Compound	Symmetry	Method	Result
tetragonal LiReO2F4	P-421m, tetragonal	r2SCAN+rVV10	field gradient Vzz (Li) -0.026 ×10²¹ V/m²; field gradient's asymmetry (Li) 0.55; quadrupole coupling size (Li) 0.025 MHz; highest NQR line (Li) 0.013 MHz; field gradient Vzz (Re) 22.8 ×10²¹ V/m²; field gradient's asymmetry (Re) 0.78
monoclinic BaGe3Se4	Pm, monoclinic	HSE06	theoretical band gap 1.02 eV
tetragonal SrCo4Ge6	I-42m, tetragonal	r²SCAN	resistivity times mean free path along worst axis 61.3 ×10⁻¹⁶ Ω m²
orthorhombic Na2ZnS2	Ibam, orthorhombic	r²SCAN	gap slope with pressure 98.8 meV/GPa; theoretical gap slope with log volume -3.48 eV; theoretical least direct gap slope with log volume -3.48 eV; hydrostatic bulk modulus 35.3 GPa
monoclinic TlCoTaS3	P21/m, monoclinic	r²SCAN	sizes of spin moments (with spin-orbit coupling, Co) 1.44 μB; sizes of spin moments (with spin-orbit coupling, Ta) 0.17 μB; net spin moment (with spin-orbit coupling) 1.22 μB per formula unit
Ti4CuAuN2	P-6m2	r²SCAN	electrons per atom (filled shells, Ti 3d) 2.7; band centre from the Fermi level (filled shells, Ti 3d) -2.50 eV; electrons per atom (filled shells, Cu 3d) 9.7; band centre from the Fermi level (filled shells, Cu 3d) -3.06 eV; electrons per atom (filled shells, Au 5d) 9.6; band centre from the Fermi level (filled shells, Au 5d) -4.97 eV
W6MoCr	P4/mmm	r²SCAN	states at Fermi level with spin-orbit coupling 0.46 per eV per atom
rhombohedral K3Na3ScBr8	R-3m, rhombohedral	HSE06	sizes of the largest moments within atomic spheres (Sc) 0.73 μB
monoclinic Na5Ce2F12	C2/m, monoclinic	r2SCAN+U	magnetisation 0.045 T; spin polarisation at Fermi level 100 %
Y3Ir2Si3	Cmcm	r²SCAN	interband ε2 (0.5 eV) 25; interband ε2 (0.75 eV) 22; interband ε2 (1 eV) 23; interband ε2 (1.25 eV) 22; interband ε2 (1.5 eV) 20; interband ε2 (2 eV) 15
monoclinic Li4Ni5Co3O16	Cm, monoclinic	r2SCAN+U	energy of formation -1.25 eV per atom
trigonal CaNi6B4	P-3m1, trigonal	r²SCAN	permittivity at 633 nm (ε1) -0.60; permittivity at 633 nm (ε2) 13
orthorhombic CuCrZrS4	Imma, orthorhombic	r²SCAN	electron density of states mass 0.29 m_e; effective density of conduction states at 300 K 3.9e+18 per cm³; distance to the next conduction band of its spin 0.18 eV; hole mass 0.81 m_e; hole density of states mass 1.3 m_e; effective density of valence states at 300 K 3.5e+19 per cm³
tetragonal Y2VNi9	P4/mmm, tetragonal	r²SCAN	interband ε2 (0.5 eV) 14; interband ε2 (0.75 eV) 30; interband ε2 (1 eV) 41; interband ε2 (1.25 eV) 51; interband ε2 (1.5 eV) 41; interband ε2 (2 eV) 35
orthorhombic Co2NiAl9	Immm, orthorhombic	r²SCAN	resistivity times mean free path along worst axis 29.6 ×10⁻¹⁶ Ω m²
hexagonal SrRh3Zn2	P6/mmm, hexagonal	r²SCAN	volume 17.4 Å³ per atom